{"compound": "In₂Se", "space_group": "R3̄m", "system": "lattice parameters set to In₂S values", "method": "r2SCAN", "lowest zone-centre optic mode frequency (negative when imaginary) [cm-1]": 54.43}
{"compound": "TiAg", "space_group": "Pmma", "system": "+2.4% biaxial strain in the (010) plane, other dimensions held", "method": "r2SCAN", "lowest zone-centre optic mode frequency (negative when imaginary) [cm-1]": 80.21}
{"compound": "VGeAs", "space_group": "I4mm", "method": "HSE06", "remark": "doubtful: the run may have ended in a false, metastable or unconverged electronic or spin state", "lowest zone-centre optic mode frequency (negative when imaginary) [cm-1]": 171.3}
{"compound": "half-Heusler TiPtGe", "space_group": "F4̄3m", "system": "-3% biaxial strain parallel to (110)", "method": "r2SCAN", "lowest zone-centre optic mode frequency (negative when imaginary) [cm-1]": 197.8, "average high-frequency dielectric constant": 17.27, "directionally averaged long-wavelength refractive index": 4.155}
{"compound": "Ta₂RuAl₃", "space_group": "R3̄m", "method": "PBEsol", "lowest zone-centre optic mode frequency (negative when imaginary) [cm-1]": 85.37, "basal-plane resistivity due to electron-phonon scattering at room temperature [μΩ cm]": 45.88, "c-axis resistivity due to electron-phonon scattering at room temperature [μΩ cm]": 61.08, "electron-phonon coupling constant λ": 0.707, "electronic mean free path at room temperature [nm]": 2.837}
{"compound": "In₃Al₂As₅", "space_group": "R3m", "system": "[0001] axis strained uniaxially by +3%", "method": "r2SCAN", "lowest zone-centre optic mode frequency (negative when imaginary) [cm-1]": 35.83}
{"compound": "BiMoN3", "space_group": "Pmc21", "system": "on the lattice of YMoN3", "method": "PET-OMat-S+D3(BJ) (machine-learned potential)", "lowest zone-centre optic mode frequency (negative when imaginary) [cm-1]": 47.89}
{"compound": "Rh₃CuAl₄", "space_group": "P4/mmm", "method": "HSE06", "lowest zone-centre optic mode frequency (negative when imaginary) [cm-1]": 92.99}